CaCu2Si2N (I4/mmm); DFT-PBEsol; volume per atom: 14 Å^3/atom
Cu3TaSe2Te2 (Cmm2); DFT-r2SCAN; volume per atom: 25 Å^3/atom